* AlN in the amorphous state, reaction Al-N + HBr → Al-Br + H-N of one molecule with one Al-N bond, at one 2.06 Å bond picked as typical, with the attacked Al bonded to 4 N, and the leaving N to 5 Al at angles of 90°, 96°, 110° and 154° to the bond: PBE0-D3(BJ) on r2SCAN+rVV10 geometries (remark: the same calculation in r2SCAN+rVV10 missed its lab check on reaction energies; a learned potential made the glass; other bonds change too; the search is unsure in glasses with a metal; the molecule falls apart with no barrier; the attacked bond doesn't fully break; includes a lasting rearrangement of the glass) ΔE_r with respect to the isolated gas molecule and the empty glass host (exothermic if < 0) 2.87 eV